First-principles data

1. amorphous InGaZnO4 (cooled at 3 K/ps), In atom (neighbours O at 2.04, 2.11, 2.13, 2.15 and 2.18 Å; nearest metal Zn at 2.91 Å; 3.06 Å from the defect) at interstitial H (charge 0; as H on metal; nearest metals Zn at 1.7 Å, Zn at 1.7 Å, Ga at 2.8 Å, In at 3.1 Å and In at 3.2 Å): r2SCAN (remark: a learned potential made the glass; the structure isn't a minimum in HSE06; this form is never the stable one in HSE06) Ns↑ − Ns↓ in the atom's PAW sphere -0.002 electrons, on-site p spin magnetisation within the PAW radius -0.002 electrons, atomic d spin population ρd within the PAW radius 0.000 electrons